Formula; Symmetry; System; Functional; Remark; Surface energy [J/m²]
Mg4Sc5Al(110) surface; P4/mmm; 5.0 Å thick; MACE-MPA-0 (machine-learned potential); -; 0.96
La2Pd3Zn6(10-10) surface; P-62m; 6.6 Å thick; PBEsol; -; 1.21
IrRhAl2(110) surface; Fm-3m; 6.3 Å thick; PBEsol; -; 2.17
vacancy-ordered double perovskite Rb2HfCl6(111) surface; Fm-3m; 17.5 Å thick; LDA; doubtful: it includes the strain energy of another functional's geometry; 0.09
AlVO4(001) surface; C2/m; 12.1 Å thick; PBEsol; -; 0.56
Sc4Au3Ge; R-3m; (10-10) surface, 5.5 Å film; r²SCAN; -; 1.22
Pd6AuIn8; R-3; (11-20) surface, 7.8 Å film; r²SCAN; -; 1.13
TiTaNbRh(110) surface; P4mm; 6.7 Å thick; PBEsol; -; 2.48
WAlO4(110) surface; C2/m; 14.5 Å thick; MACE-MPA-0 (machine-learned potential); doubtful; 1.09
Li2CaAg2As2(11-20) surface; R-3m; 11.0 Å thick; HSE06; doubtful: it includes the strain energy of another functional's geometry; 0.78
LaYCo2; Amm2; (010) surface, 6.0 Å film; PBEsol; -; 1.44
La3Ni2Si3(001) surface; Cmcm; 7.6 Å thick; PBEsol; -; 1.40